Calculated properties

With vdW-DF3-opt2, we obtain for CuGe2As3 [Cc] (at the lattice parameters of CuSn2As3) an electronic density of states near the Fermi level (within about 0.4 eV) of 0.196 states/eV per atom.